First-principles data

compound	space group	system	theory	remark	result
Ge	Fd3̄m	chlorine hopping between interstitial positions, diamond-cubic, singly positive	HSE06 hybrid DFT	-	E_m (3D) 1.89 eV
ZnS	-	oxygen hopping between interstitial positions, zinc-blende, net charge 0	RPA+ on r²SCAN's orbitals	this method missed its lab check	E_m (3D) 1.47 eV
HfSiO₄	-	phosphorus hopping between interstitial positions, zircon-type, net charge +5	RPA+ on r²SCAN's orbitals	r2SCAN's barrier changed by -0.31 eV from the smaller supercell to the larger, so it may not be converged in the cell's size; In r2SCAN a form with the displaced host atom further from the guest, or the host further rearranged, lies up to 0.6 eV below the lowest compact form; this method missed its lab check	diffusion barrier along [0 0 1] 1.45 eV
LaV3O9	P21/m	La migration by the vacancy mechanism, charge: 3, path: the easiest	HSE06 on a learned potential's paths	-	diffusion barrier 2.33 eV
Al₂O₃	-	vacancy-mediated scandium diffusion on the aluminum sublattice, θ-phase, triply negative	RPA+ on HSE06's orbitals	this method missed its lab check	diffusion barrier along [0 1 0] 2.56 eV
NiSi	Pnma	vacancy-mediated zinc diffusion on the nickel sublattice, orthorhombic	r2SCAN meta-GGA	-	migration energy barrier along the [0 1 0] direction 2.40 eV; highest transition state energy for dopant hopping 2.40 eV; upper-bound migration energy E_m parallel to the (1 0 0) plane 2.53 eV; E_m (3D, upper bound) 2.69 eV
HfO2	-	N migration by the interstitial mechanism, monoclinic, charge +3	HSE06 hybrid DFT	In earlier runs, with structures that HSE06 relaxed itself, its barrier was 1.56 eV, so r2SCAN's may not suit this or the later methods; this method missed its lab check	energy barrier for diffusion within the (1 0 0) plane 1.44 eV
GeO₂	-	palladium hopping between interstitial positions, α-quartz, doubly positive	HSE06 hybrid DFT	this method missed its lab check	diffusion barrier along [0 0 1] 0.86 eV
AlN	P6₃mc	vacancy-mediated lanthanum diffusion on the aluminum sublattice, wurtzite, triply negative	r2SCAN meta-GGA	-	migration energy barrier E_m parallel to the (0 0 1) plane 3.27 eV; E_m (3D, upper bound) 3.57 eV
WS₂	P6₃/mmc	nickel hopping between interstitial positions, bulk 2H, net charge 0	r2SCAN meta-GGA	-	migration energy barrier E_m parallel to the (0 0 1) plane 1.22 eV
Ga2O3	C2/m	Cl migration by the vacancy mechanism, β-phase, on O's site, paired with a vacancy of O, charge +1	r2SCAN meta-GGA	-	migration energy barrier along the [0 1 0] direction 3.76 eV; highest transition state energy for dopant hopping 3.14 eV; upper-bound migration energy E_m parallel to the (0 0 1) plane 4.29 eV; E_m (3D, upper bound) 4.33 eV
SiC	P63mc	Hf migration by the interstitial mechanism, 4H, charge +4	r2SCAN meta-GGA	-	migration energy barrier E_m parallel to the (0 0 1) plane 2.25 eV; E_m (3D, upper bound) 3.56 eV